TASK gives a Si dangling bond (backed by two Si and one Ge, a centre of the Pb family) near the interface of SiO2 layer on Si0.75Ge0.25(001) strained to match silicon in-plane (0.9 angstroms inside the Si0.75Ge0.25 from interface 1) (remark: one site in one model; shallow levels aren't counted) a stable charge with the Fermi level at the VBM of Si0.75Ge0.25 of 0.00 e and a stable charge with the Fermi level at the CBM of Si0.75Ge0.25 of -1 e.
PBE0-D3(BJ)//ωB97X-D3(BJ) predicts that dissociative ionization of gaseous MoF3Cl2 into MoF2Cl2 + F⁺ + 2 e⁻ by electron impact (remark: not checked against measurements) has a thermochemical threshold energy at 0 K of 21.02 eV.